When Ga–N bond cleavage in GaCl2(H2O)-NH2 (a cluster model of GaN) by HCl in aqueous solution (via initial addition of the incoming ligand to the metal, 1 M etchant as a preformed complex, 3 added explicit waters) is calculated with ωB97M-V/SMD//B3LYP-D4 (remark: this method missed its lab check; the change with temperature is unreliable; the metal has fewer neighbors than in many solids, so may react far more easily than its film; the metal may hold too few waters; ωB97M-V's barriers on metals are below measured ones), the Gibbs energy barrier at 80 °C (largest rise from the reactants or any minimum reached first) is 50.1 kJ/mol and the log10 of the Eyring rate per bond in s⁻¹ (80 °C, 1 mol/L of preassociated etchant) is 5.5.
When the aqueous cleavage of the Si-C bond of Si(OSiH3)(OH)2-CH3 (a cluster model of a low-k organosilicate) by F⁻ (3 further explicit waters, etchant at 1 mol/L, associative path) is calculated with ωB97M-V/SMD//B3LYP-D4 (remark: this method missed its lab check; the change with temperature is unreliable), the Gibbs energy barrier at 80 °C (largest rise from the reactants or any minimum reached first) is 175.4 kJ/mol and the log10 of the Eyring rate per bond in s⁻¹ (80 °C, 1 mol/L of etchant) is -13.1.
We ran ωB97M-V/SMD//B3LYP-D4 on water-induced Si–O bond scission in aqueous SiF3-OSi(OH)F2 (a molecular model of SiO2) (neat H₂O, associative path, 3 added explicit H₂O) (remark: this method missed its lab check; the change with temperature is unreliable) and found that its Gibbs energy barrier at 80 °C (largest rise from the reactants or any minimum reached first) is 27.9 kJ/mol, its log10 of the Eyring rate per bond in s⁻¹ (80 °C, in pure water) is 8.7, its Gibbs energy barrier at 160 °C (largest rise from the reactants or any minimum reached first) is 43.1 kJ/mol and its log10 of the Eyring rate per bond in s⁻¹ (160 °C, in pure water) is 7.8.
When the aqueous oxidation of the Si-Si bond of SiH2(OH)-Si(SiH3)(GeH3)2 (a cluster model of SiGe) by HO2⁻ (multistep oxidation in 1 M etchant with 3 extra explicit solvent waters) is calculated with ωB97M-V/SMD//B3LYP-D4 (remark: this method missed its lab check; the change with temperature is unreliable), the Gibbs energy barrier at 80 °C (largest rise from the reactants or any minimum reached first) is 33.1 kJ/mol and the log10 of the Eyring rate per bond in s⁻¹ (80 °C, 1 mol/L of etchant) is 8.0.
We ran ωB97M-V/SMD//B3LYP-D4 on the aqueous cleavage of the In-P bond of In(OH)2(H2O)-PH2 (a cluster model of InP) by HCl (3 further explicit waters, etchant at 1 mol/L, its parts already together, a path on which the metal first binds the new group) (remark: this method missed its lab check; the change with temperature is unreliable; the metal has fewer neighbors than in many solids, so may react far more easily than its film; the metal may hold too few waters; ωB97M-V's barriers on metals are below measured ones) and found that its Gibbs energy barrier at 80 °C (largest rise from the reactants or any minimum reached first) is 95.3 kJ/mol and its log10 of the Eyring rate per bond in s⁻¹ (80 °C, 1 mol/L of preassociated etchant) is -1.2.
We ran ωB97M-V/SMD//B3LYP-D4 on the aqueous cleavage of the Si-O bond of SiF-O at a corner of the cage Si4O6, whose other corners bear H (a cluster model of SiO2) by OH⁻ (3 further explicit waters, etchant at 1 mol/L, associative path) (remark: this method missed its lab check; the change with temperature is unreliable) and found that its Gibbs energy barrier at 80 °C (largest rise from the reactants or any minimum reached first) is 48.8 kJ/mol and its log10 of the Eyring rate per bond in s⁻¹ (80 °C, 1 mol/L of etchant) is 5.7.
When Si–N bond cleavage in the silicon oxynitride cluster model Si(OSiH3)2(OH)-NHSiH3 by HF together with H3O⁺ in aqueous solution (microsolvated by 3 additional H2O, c(preassociated etchant) = 1 mol/L, associative path) is calculated with ωB97M-V/SMD//B3LYP-D4 (remark: this method missed its lab check; the change with temperature is unreliable; ωB97M-V's Si-N barriers are far below those from measured etch rates), the Gibbs energy barrier at 80 °C (largest rise from the reactants or any minimum reached first) is 38.4 kJ/mol and the log10 of the Eyring rate per bond in s⁻¹ (80 °C, 1 mol/L of preassociated etchant) is 7.2.
We ran ωB97M-V/SMD//B3LYP-D4 on Si–Sn bond cleavage in Si(OH)3-SnH3 (a cluster model of SiGeSn) by HF in aqueous solution (3 additional explicit H₂O, etchant at 1 mol L⁻¹, associative reaction path) (remark: this method missed its lab check; the change with temperature is unreliable) and found that its Gibbs energy barrier at 80 °C (largest rise from the reactants or any minimum reached first) is 63.2 kJ/mol and its log10 of the Eyring rate per bond in s⁻¹ (80 °C, 1 mol/L of etchant) is 3.5.
When the aqueous cleavage of the Si-N bond of Si(OH)3-NHBH2 (a cluster model of SiBN) by H3PO4 (3 further explicit waters, etchant at 1 mol/L, direct path with no adduct) is calculated with ωB97M-V/SMD//B3LYP-D4 (remark: this method missed its lab check; the change with temperature is unreliable; ωB97M-V's Si-N barriers are far below those from measured etch rates), the Gibbs energy barrier at 80 °C (largest rise from the reactants or any minimum reached first) is 110.6 kJ/mol, the log10 of the Eyring rate per bond in s⁻¹ (80 °C, 1 mol/L of etchant) is -3.5, the Gibbs energy barrier at 160 °C (largest rise from the reactants or any minimum reached first) is 126.7 kJ/mol and the log10 of the Eyring rate per bond in s⁻¹ (160 °C, 1 mol/L of etchant) is -2.3.
We ran ωB97M-V/SMD//B3LYP-D4 on the aqueous-phase reaction of HF2⁻ with Si(OH)2F-SiH3 (Si cluster model) that breaks the Si-Si bond (3 additional explicit H₂O, etchant at 1 mol L⁻¹, associative reaction path) (remark: this method missed its lab check; the change with temperature is unreliable) and found that its Gibbs energy barrier at 80 °C (largest rise from the reactants or any minimum reached first) is 72.5 kJ/mol and its log10 of the Eyring rate per bond in s⁻¹ (80 °C, 1 mol/L of etchant) is 2.1.
When the aqueous oxidation of the Ge-H bond of Ge(GeH3)2(OH)-H (a cluster model of germanium) by HO2⁻ (3 further explicit waters, etchant at 1 mol/L, one-step oxidation) is calculated with ωB97M-V/SMD//B3LYP-D4 (remark: this method missed its lab check; the change with temperature is unreliable; B3LYP-D4 and ωB97M-V disagree, so the saddle may be misplaced; probably too high, as this functional overestimates saddles with a long O-O bond; ωB97M-V's barriers for Ge and SiGe are far above those from measured etch rates), the Gibbs energy barrier at 80 °C (largest rise from the reactants or any minimum reached first) is 138.6 kJ/mol and the log10 of the Eyring rate per bond in s⁻¹ (80 °C, 1 mol/L of etchant) is -7.6.
We ran ωB97M-V/SMD//B3LYP-D4 on the aqueous cleavage of the Si-Si bond of Si(SiH3)2(OH)-SiH3 (a cluster model of silicon) by HF2⁻ (4 further explicit waters, etchant at 1 mol/L, associative path) (remark: this method missed its lab check; the change with temperature is unreliable) and found that its Gibbs energy barrier at 80 °C (largest rise from the reactants or any minimum reached first) is 83.5 kJ/mol and its log10 of the Eyring rate per bond in s⁻¹ (80 °C, 1 mol/L of etchant) is 0.5.
When HF-mediated Si–N bond scission in aqueous solution at a Si(OH)-NH vertex of the Si4(NH)6 cage (silicon nitride cluster model, H on the other vertices) (3 additional explicit H₂O, etchant at 1 mol L⁻¹, associative reaction path) is calculated with ωB97M-V/SMD//B3LYP-D4 (remark: this method missed its lab check; the change with temperature is unreliable; ωB97M-V's Si-N barriers are far below those from measured etch rates), the Gibbs energy barrier at 80 °C (largest rise from the reactants or any minimum reached first) is 21.7 kJ/mol and the log10 of the Eyring rate per bond in s⁻¹ (80 °C, 1 mol/L of etchant) is 9.7.
We ran ωB97M-V/SMD//B3LYP-D4 on the aqueous cleavage of the Si-N bond of Si(OH)-NH at a corner of the cage Si4(NH)6, whose other corners bear H (a cluster model of silicon nitride) by acid hydrolysis with H3O⁺ (3 further explicit waters, etchant at 1 mol/L, associative path) (remark: this method missed its lab check; the change with temperature is unreliable; ωB97M-V's Si-N barriers are far below those from measured etch rates) and found that its Gibbs energy barrier at 80 °C (largest rise from the reactants or any minimum reached first) is 19.4 kJ/mol, its log10 of the Eyring rate per bond in s⁻¹ (80 °C, 1 mol/L of etchant) is 10.0, its Gibbs energy barrier at 160 °C (largest rise from the reactants or any minimum reached first) is 29.9 kJ/mol and its log10 of the Eyring rate per bond in s⁻¹ (160 °C, 1 mol/L of etchant) is 9.3.
When the aqueous cleavage of the Si-O bond of Si(OSiH3)2(SiH3)-OSiH3 (a cluster model of silicon's native oxide) by HF with H3O⁺ (3 further explicit waters, etchant at 1 mol/L, its parts already together, associative path) is calculated with ωB97M-V/SMD//B3LYP-D4 (remark: this method missed its lab check; the change with temperature is unreliable), the Gibbs energy barrier at 80 °C (largest rise from the reactants or any minimum reached first) is 74.2 kJ/mol and the log10 of the Eyring rate per bond in s⁻¹ (80 °C, 1 mol/L of preassociated etchant) is 1.9.
When the aqueous cleavage of the Si-O bond of SiF3-OB(OH)3⁻ (a cluster model of borosilicate glass) by water (neat H₂O, associative path, 3 added explicit H₂O) is calculated with ωB97M-V/SMD//B3LYP-D4 (remark: this method missed its lab check; the change with temperature is unreliable; rough, as its top isn't a saddle), the Gibbs energy barrier at 80 °C (largest rise from the reactants or any minimum reached first) is 36.2 kJ/mol, the log10 of the Eyring rate per bond in s⁻¹ (80 °C, in pure water) is 7.5, the Gibbs energy barrier at 160 °C (largest rise from the reactants or any minimum reached first) is 50.5 kJ/mol and the log10 of the Eyring rate per bond in s⁻¹ (160 °C, in pure water) is 6.9.
We ran ωB97M-V/SMD//B3LYP-D4 on the aqueous oxidation of the Si-Si bond of Si(SiH3)(OH)2-SiH3 (a cluster model of silicon) by H2O2 (3 further explicit waters, etchant at 1 mol/L, multistep oxidation) (remark: this method missed its lab check; the change with temperature is unreliable) and found that its Gibbs energy barrier at 80 °C (largest rise from the reactants or any minimum reached first) is 97.2 kJ/mol and its log10 of the Eyring rate per bond in s⁻¹ (80 °C, 1 mol/L of etchant) is -1.5.
When NH2OH-induced Ga-O bond rupture in the Ga(OH)2(H2O)-OGa(OH)2(H2O) cluster model of Ga2O3 in aqueous media with the reagent's O as the donor atom (1 M etchant, 3 more waters treated explicitly, bond from the metal to the incoming group forms first) is calculated with ωB97M-V/SMD//B3LYP-D4 (remark: this method missed its lab check; the change with temperature is unreliable; the metal has fewer neighbors than in many solids, so may react far more easily than its film; the metal may hold too few waters; ωB97M-V's barriers on metals are below measured ones; forms with a further bridge, which can be much lower, were left out), the Gibbs energy barrier at 80 °C (largest rise from the reactants or any minimum reached first) is 36.6 kJ/mol and the log10 of the Eyring rate per bond in s⁻¹ (80 °C, 1 mol/L of etchant) is 7.5.
We ran ωB97M-V/SMD//B3LYP-D4 on the aqueous cleavage of the Ga-As bond of Ga(OH)2(H2O)-AsH2 (a cluster model of GaAs) by water (4 further explicit waters, in pure water, hydrolysis) (remark: this method missed its lab check; the change with temperature is unreliable; the metal has fewer neighbors than in many solids, so may react far more easily than its film; the metal may hold too few waters; ωB97M-V's barriers on metals are below measured ones) and found that its Gibbs energy barrier at 80 °C (largest rise from the reactants or any minimum reached first) is 88.3 kJ/mol, its log10 of the Eyring rate per bond in s⁻¹ (80 °C, in pure water) is -0.2, its Gibbs energy barrier at 160 °C (largest rise from the reactants or any minimum reached first) is 105.7 kJ/mol and its log10 of the Eyring rate per bond in s⁻¹ (160 °C, in pure water) is 0.2.
When the aqueous cleavage of the Ge-Si bond of Ge(SiH3)(OH)2-SiH3 (a cluster model of SiGe) by HCl (3 further explicit waters, etchant at 1 mol/L, its parts already together, direct path with no adduct) is calculated with ωB97M-V/SMD//B3LYP-D4 (remark: this method missed its lab check; the change with temperature is unreliable; ωB97M-V's barriers for Ge and SiGe are far above those from measured etch rates), the Gibbs energy barrier at 80 °C (largest rise from the reactants or any minimum reached first, even off the path) is 153.4 kJ/mol and the log10 of the Eyring rate per bond in s⁻¹ (80 °C, 1 mol/L of preassociated etchant) is -9.8.
We ran ωB97M-V/SMD//B3LYP-D4 on the aqueous cleavage of the In-O bond of [In(OH)3-OSi(OH)3]⁻ (a cluster model of a silicate of In) by water (microsolvated by 3 additional waters, hydrolysis in pure water) (remark: this method missed its lab check; the change with temperature is unreliable; the metal has fewer neighbors than in many solids, so may react far more easily than its film; the metal may hold too few waters; ωB97M-V's barriers on metals are below measured ones; forms with a further bridge, which can be much lower, were left out) and found that its Gibbs energy barrier at 80 °C (largest rise from the reactants or any minimum reached first) is 32.9 kJ/mol, its log10 of the Eyring rate per bond in s⁻¹ (80 °C, in pure water) is 8.0, its Gibbs energy barrier at 160 °C (largest rise from the reactants or any minimum reached first) is 49.1 kJ/mol and its log10 of the Eyring rate per bond in s⁻¹ (160 °C, in pure water) is 7.0.
We ran ωB97M-V/SMD//B3LYP-D4 on the aqueous cleavage of the Ge-O bond of Ge(OH)2F-OGe(OH)3 (a cluster model of GeO2) by acid hydrolysis with H3O⁺ (3 further explicit waters, etchant at 1 mol/L, associative path) (remark: this method missed its lab check; the change with temperature is unreliable; probably too high, as the hydronium must stay beside the bond) and found that its Gibbs energy barrier at 80 °C (largest rise from the reactants or any minimum reached first) is 62.2 kJ/mol, its log10 of the Eyring rate per bond in s⁻¹ (80 °C, 1 mol/L of etchant) is 3.7, its Gibbs energy barrier at 160 °C (largest rise from the reactants or any minimum reached first) is 81.3 kJ/mol and its log10 of the Eyring rate per bond in s⁻¹ (160 °C, 1 mol/L of etchant) is 3.2.
When the Si–N scission reaction between F⁻ and a water-solvated silicon nitride cluster (Si(NH2)3-N(SiH3)2) (3 additional explicit H₂O, etchant at 1 mol L⁻¹, associative reaction path) is calculated with ωB97M-V/SMD//B3LYP-D4 (remark: this method missed its lab check; the change with temperature is unreliable; ωB97M-V's Si-N barriers are far below those from measured etch rates), the Gibbs energy barrier at 80 °C (largest rise from the reactants or any minimum reached first) is 97.3 kJ/mol and the log10 of the Eyring rate per bond in s⁻¹ (80 °C, 1 mol/L of etchant) is -1.5.
We ran ωB97M-V/SMD//B3LYP-D4 on the aqueous cleavage of the Si-O bond of Si(OH)2-O in the ring Si(OH)2O(Si(OH)2O) (a cluster model of strained SiO2) by water (3 further explicit waters, in pure water, associative path) (remark: this method missed its lab check; the change with temperature is unreliable) and found that its Gibbs energy barrier at 80 °C (largest rise from the reactants or any minimum reached first) is 22.3 kJ/mol, its log10 of the Eyring rate per bond in s⁻¹ (80 °C, in pure water) is 9.6, its Gibbs energy barrier at 160 °C (largest rise from the reactants or any minimum reached first) is 36.5 kJ/mol and its log10 of the Eyring rate per bond in s⁻¹ (160 °C, in pure water) is 8.6.
When the aqueous cleavage of the Si-N bond of Si(NH2)3-N(SiH3)2 (a cluster model of silicon nitride) by water (helped by ethylenediamine) (3 further explicit waters, etchant at 1 mol/L, associative path) is calculated with ωB97M-V/SMD//B3LYP-D4 (remark: this method missed its lab check; the change with temperature is unreliable; probably overstates the barrier, as another protonated group would leave first; ωB97M-V's Si-N barriers are far below those from measured etch rates), the Gibbs energy barrier at 80 °C (largest rise from the reactants or any minimum reached first, even off the path) is 90.5 kJ/mol and the log10 of the Eyring rate per bond in s⁻¹ (80 °C, 1 mol/L of etchant) is -0.5.
We ran ωB97M-V/SMD//B3LYP-D4 on HF-induced Ge-H cleavage in GeH(GeH3)2-H (Ge cluster model, aqueous) (no further explicit waters, etchant at 1 mol/L, direct path with no adduct) (remark: this method missed its lab check; the change with temperature is unreliable; ωB97M-V's barriers for Ge and SiGe are far above those from measured etch rates) and found that its Gibbs energy barrier at 80 °C (largest rise from the reactants or any minimum reached first) is 174.9 kJ/mol and its log10 of the Eyring rate per bond in s⁻¹ (80 °C, 1 mol/L of etchant) is -13.0.
We ran ωB97M-V/SMD//B3LYP-D4 on the aqueous cleavage of the Al-O bond of Al(OH)2(H2O)-OSi(OH)3 (a cluster model of a silicate of Al) by HCl (3 further explicit waters, etchant at 1 mol/L, its parts already together, a path on which the metal first binds the new group) (remark: this method missed its lab check; the change with temperature is unreliable; the metal has fewer neighbors than in many solids, so may react far more easily than its film; the metal may hold too few waters; ωB97M-V's barriers on metals are below measured ones; forms with a further bridge, which can be much lower, were left out) and found that its Gibbs energy barrier at 80 °C (largest rise from the reactants or any minimum reached first) is 44.1 kJ/mol and its log10 of the Eyring rate per bond in s⁻¹ (80 °C, 1 mol/L of preassociated etchant) is 6.3.
We ran ωB97M-V/SMD//B3LYP-D4 on the aqueous cleavage of the Si-N bond of Si(NH2)(OH)2-NH2 (a cluster model of silicon nitride) by OH⁻ (3 further explicit waters, etchant at 1 mol/L, associative path) (remark: this method missed its lab check; the change with temperature is unreliable; ωB97M-V's Si-N barriers are far below those from measured etch rates) and found that its Gibbs energy barrier at 80 °C (largest rise from the reactants or any minimum reached first) is 58.7 kJ/mol and its log10 of the Eyring rate per bond in s⁻¹ (80 °C, 1 mol/L of etchant) is 4.2.
When the attack of HF2⁻ on Si(CH3)3-OSi(OH)3 (a cluster representing a silylated oxide or low-κ dielectric film) that breaks the Si–O bond in water (3 additional explicit H₂O, etchant at 1 mol L⁻¹, associative reaction path) is calculated with ωB97M-V/SMD//B3LYP-D4 (remark: this method missed its lab check; the change with temperature is unreliable), the Gibbs energy barrier at 80 °C (largest rise from the reactants or any minimum reached first) is 96.1 kJ/mol and the log10 of the Eyring rate per bond in s⁻¹ (80 °C, 1 mol/L of etchant) is -1.4.
We ran ωB97M-V/SMD//B3LYP-D4 on the aqueous cleavage of the Ga-N bond of [Ga(OH)3-NH2]⁻ (a cluster model of GaN in an alkali) by HF with H3O⁺ (3 further explicit waters, etchant at 1 mol/L, its parts already together, a path on which the metal first binds the new group) (remark: this method missed its lab check; the change with temperature is unreliable; the metal has fewer neighbors than in many solids, so may react far more easily than its film; the metal may hold too few waters; ωB97M-V's barriers on metals are below measured ones) and found that its Gibbs energy barrier at 80 °C (largest rise from the reactants or any minimum reached first) is 34.9 kJ/mol and its log10 of the Eyring rate per bond in s⁻¹ (80 °C, 1 mol/L of preassociated etchant) is 7.7.
We ran ωB97M-V/SMD//B3LYP-D4 on acid hydrolysis of the Si–O bond in the low-k organosilicate cluster model Si(CH3)(OH)2-OSi(OH)3 by aqueous H3O⁺ (3 additional explicit H₂O, etchant at 1 mol L⁻¹, associative reaction path) (remark: this method missed its lab check; the change with temperature is unreliable; probably too high, as the hydronium must stay beside the bond) and found that its Gibbs energy barrier at 80 °C (largest rise from the reactants or any minimum reached first) is 108.8 kJ/mol, its log10 of the Eyring rate per bond in s⁻¹ (80 °C, 1 mol/L of etchant) is -3.2, its Gibbs energy barrier at 160 °C (largest rise from the reactants or any minimum reached first) is 125.5 kJ/mol and its log10 of the Eyring rate per bond in s⁻¹ (160 °C, 1 mol/L of etchant) is -2.2.
When the aqueous cleavage of the Hf-O bond of Hf(OH)3-OY(OH)2(H2O) (a cluster model of doped or mixed HfO2) by F⁻ (1 M etchant, 3 more waters treated explicitly, bond from the metal to the incoming group forms first) is calculated with ωB97M-V/SMD//B3LYP-D4 (remark: this method missed its lab check; the change with temperature is unreliable; the metal has fewer neighbors than in many solids, so may react far more easily than its film; the metal may hold too few waters; ωB97M-V's barriers on metals are below measured ones; forms with a further bridge, which can be much lower, were left out), the Gibbs energy barrier at 80 °C (largest rise from the reactants or any minimum reached first) is 58.8 kJ/mol and the log10 of the Eyring rate per bond in s⁻¹ (80 °C, 1 mol/L of etchant) is 4.2.